trigonal Fe$_{7}$Co$_{2}$ [P$\bar{3}$m1], (10$\bar{1}$0) facet, 6.9 Å thick film by PBEsol → surface energy σ 3.0 J/m²
Sc3Pd12Sn [P4/mmm] by optB88-vdW → mean density of states in a window of roughly ±0.4 eV centred on E$_{F}$ 0.617 states/eV per atom
monoclinic Ba$_{2}$SrIn$_{2}$As$_{3}$P [Cm] by HSE06 → average distance from As to the nearest atom 2.633 Å, average distance from P to the nearest atom 2.656 Å
CoRuNi2Si2 [Pmn21] by optB86b-vdW → mean density of states in a window of roughly ±0.4 eV centred on E$_{F}$ 0.835 states/eV per atom, spin polarization near the Fermi level -22.36 %, highest spin moment of any atom 0.719 μ_B
rhombohedral In$_{3}$GaAsSb$_{3}$ [R3m], (11$\bar{2}$0) facet, 8.9 Å thick film by HSE06 → theoretical VBM–CBM gap 1.3 eV
orthorhombic MoP$_{2}$ [Cmc2$_{1}$], (100) facet, 6.2 Å thick film by PBEsol → surface energy σ 2.5 J/m²
monoclinic K$_{2}$MgZrSe$_{3}$S [Pm] by r2SCAN → K$_{0}$ 44 GPa
rhombohedral Rh$_{3}$Co$_{4}$ [R$\bar{3}$m], (11$\bar{2}$0) facet, 5.2 Å thick film by PET-OMat-S (machine-learned potential) → surface energy σ 2.3 J/m²
Cu2ZnGeTe4 [I-42m], Nb substituting for Cu, 1 in 8 by r2SCAN → substitution energy 1.4 eV
cubic Ba$_{2}$ZrFeO$_{6}$ [Fm$\bar{3}$m] by PBEsol → mean density of states in a window of roughly ±0.4 eV centred on E$_{F}$ 0.324 states/eV per atom, spin polarization near the Fermi level -95.30 %, highest spin moment of any atom 1.619 μ_B
Ba2Ag2S2Se [C2/m] by PET-OMat-S+D3(BJ) (machine-learned potential) → volume per atom 28 Å³/atom
hexagonal W$_{3}$MoSe$_{2}$Te$_{6}$ [P$\bar{6}$m2], neutral Se-on-Te antisite (site 1 of 3), 36-site supercell by HISS+SOC → theoretical largest eigenvalue gap in the neighborhood of the Fermi level 0.392 eV, theoretical energy gap between occupied and unoccupied states 0.392 eV
orthorhombic Ca$_{3}$InGa [Cmcm], (001) facet, 10.5 Å thick film by HSE06 → electron work function 3.1 eV
tetragonal Nb$_{2}$Pd$_{9}$Bi [P4/mmm], Sc-on-Nb substitution, 1 out of 4 by r²SCAN+SOC → mean density of states in a window of roughly ±0.4 eV centred on E$_{F}$ 0.493 states/eV per atom
tetragonal Au$_{5}$Ag$_{4}$Al [P4/mmm] by PET-MAD-S 1.6 (machine-learned potential) → elastic stiffness c44 41.14 GPa, Poisson's ratio from the Hill-averaged bulk and shear moduli 0.390, longitudinal sound velocity v$_{l}$ (polycrystalline) 3.155 km s⁻¹, speed of sound (shear waves, polycrystal) 1.341 km s⁻¹, Debye temperature (elastic) 174.7 K
tetragonal CaLa$_{4}$Au$_{5}$ [P4/mmm], (101) facet, 10.8 Å thick film by LDA (remark: doubtful: it includes the strain energy of another functional's geometry) → surface energy σ 1.1 J/m²
BaRhPdSb2 [P4/nmm], (100) surface, 4.7 Å film by HSE06 → mean density of states in a window of roughly ±0.2 eV centred on E$_{F}$ 0.342 states/eV per atom
cubic BAs, (110) facet, 6.8 Å thick film by LDA → IP 5.5 eV
tetragonal MnFeS$_{2}$ [P$\bar{4}$m2], two-dimensional structure, 1L nanosheet by HSE06+D3(BJ) → theoretical VBM–CBM gap 0.0 eV
Zn3CdAs4O14 [P1] by PBEsol → harmonic mean of the directional hole effective masses 1.698 mₑ
monoclinic HfNb$_{3}$CN$_{2}$ [C2], Mo-on-Nb substitution (site 3 of 3), 1 out of 15 by PBEsol → mean density of states in a window of roughly ±0.4 eV centred on E$_{F}$ 0.406 states/eV per atom
hexagonal ThSi$_{2}$ [P6/mmm], (11$\bar{2}$0) facet, 12.3 Å thick film by HISS → electron work function 3.7 eV
KLiS, (100) slab, t ≈ 13 Å, outermost K atoms replaced with Rb by HISS+SOC → IP 4.7 eV
orthorhombic La$_{3}$NiSi$_{3}$ [Imm2], (010) facet, 10.8 Å thick film by r2SCAN → electron work function 3.6 eV